Within HSE06, the (10-10) surface of Pb2Sn2SeTe3 (space group R-3m) (6.4 Å film) is found to have an ionization potential of 4.65 eV. Rh3NiB2 (space group C2/m) was studied in PBEsol, where its θD from the mean sound velocity equals 381.3 K. Within rVV10, Fe2Te (space group P-3m1, #164) is found to have an elastic stiffness constant C11 of 112.9 GPa, an elastic stiffness constant C12 of 31.88 GPa, an elastic stiffness constant C13 of 19.35 GPa, an elastic stiffness constant C33 of 58.80 GPa, an elastic stiffness constant C44 of 12.24 GPa and a Poisson's ratio (Voigt–Reuss–Hill average) of 0.280. Within LDA, the point defect Ni(Ge) in GeSc3Te2 (space group C2/c, #15) (1 in 6) is found to have an average DOS within approximately ±0.4 eV of the Fermi level of 0.431 states/eV per atom.